Simulation summary

pyrrole adsorbed on bare C54-TiSi2(001) (coverage 0.64 per nm², intact) was studied in rev-vdW-DF2 (remark: the thin slab distorts; the surface is metastable, as it has a lower form), where its shortest bond from adsorbate N to surface Ti equals 2.25 angstrom.
Within r²SCAN+rVV10, Al(NMe2)3 adsorbed on bare TiN(100) (0.86 intact molecules per nm²) is found to have a shortest bond from adsorbate N to surface Ti of 2.28 angstrom, a shortest bond from adsorbate Al to surface N of 1.92 angstrom, a largest Δd(Al-N) on adsorption of 0.132 angstrom and a largest Δd(C-N) on adsorption of 0.021 angstrom.
Within r²SCAN+rVV10, SiMe2(NMe2)2 adsorbed on bare rutile TiO2(110) (0.87 intact molecules per nm²) is found to have a shortest bond from adsorbate N to surface Ti of 2.54 angstrom, a largest Δd(Si-N) on adsorption of 0.089 angstrom, a largest Δd(C-N) on adsorption of 0.042 angstrom and a largest Δd(Si-C) on adsorption of -0.017 angstrom.